First-principles data

At the r²SCAN+rVV10 level, K₂Pb₃C₃O₉F₂ (P6₃/mmc, hexagonal) shows a gap slope with pressure of 0.8 meV/GPa, a calculated gap slope with log volume of -0.04 eV, a calculated least direct gap slope with log volume of -5.00 eV and a hydrostatic bulk modulus of 53.9 GPa.
At the r2SCAN level, sodium copper cadmium fluoride (NaCuCdF₆) (P-31c, trigonal) shows an electrons per atom (filled shells, Cu 3d) of 8.7, a band centre from the valence band top (filled shells, Cu 3d) of -3.09 eV, an electrons per atom (filled shells, Cd 4d) of 9.9, a band centre from the valence band top (filled shells, Cd 4d) of -4.80 eV, an electrons per atom (filled shells, F 2p) of 5.7 and a band centre from the valence band top (filled shells, F 2p) of -1.85 eV.